monoclinic ScTaFeGe<sub>2</sub> [C2/m], same cell size and shape as ScZrFeGe<sub>2</sub>
functional: DFT-r2SCAN
density of states within about 0.2 eV of the Fermi level: 0.455 states/eV per atom
shear modulus (Hill average): 61.54 GPa
Young's modulus (Hill average): 155.2 GPa
Poisson's ratio (Hill average): 0.261
longitudinal speed of sound in a polycrystal: 4.750 km/s
transverse speed of sound in a polycrystal: 2.701 km/s